DFT results

## beta-Si3N4 (0001) (clean surface), surface Si atom (bonded to 3 N, and to Cl of the adsorbate; 0.1 Å below the adsorbate-free surface's top heavy atom; one of 3 alike) beside the adsorbed product of the step HfCl3* → HfCl2* + Cl* (earlier: HfCl4 dissociates at its bond to Cl), adsorbed at a surface density of 0.67 × 10¹⁴ per cm²
r2SCAN ΔSCF on r2SCAN+rVV10 geometries results
remark: its lab check passed, but had no case like this; the surface is metastable, as it has a lower form; the product may have lower forms
core-level Si 2p3/2 binding energy (from the vacuum level of the adsorbate-free surface, calibrated to one measured line): 107.40 eV
core-level Si 2p3/2 binding-energy shift (relative to the substrate's own line): 0.59 eV
initial-state part of the Si 2p3/2 shift (relative to the substrate's own line): 0.61 eV
final-state (screening) part of the Si 2p3/2 shift (relative to the substrate's own line): -0.02 eV